compound  space group  system  theory  remark  result
LiTl3Ga3Bi  P4mm  -  DFT (PBE)  doubtful  density of states within about 0.2 eV of the Fermi level 0.260 states/eV per atom
C15 SrPd2  -  -  r2SCAN+rVV10  -  calculated band gap 0.00 eV
Mo2SSe3  -  sheet, +0.75% biaxial strain in its plane  PBE+rVV10L  -  calculated smallest direct gap 1.539 eV
Pb2ZrTiO6  P4/mmm, tetragonal  -  SevenNet-0 (machine-learned potential)  without LO-TO splitting  top optical phonon 713 cm-1
Zr3Si3P8  P-6, hexagonal  -  DFT (PBE)  -  density of states within about 0.4 eV of the Fermi level 0.350 states/eV per atom
NaLiTaVO6  R3, rhombohedral  under biaxial strain of +2.4% in the (11-20) plane  PET-OMAD-S+D3(BJ) (machine-learned potential)  -  volume 10.7 Å³/atom
LiAgGeS3  P21  -1% biaxial strain in the (001) plane  DFT (PBE)  -  calculated smallest direct gap 1.627 eV
La2MnAlO6  P4/mmm, tetragonal  -  PET-OMat-S (machine-learned potential)  -  lowest optical phonon at the zone centre (negative if imaginary) 58.25 cm⁻¹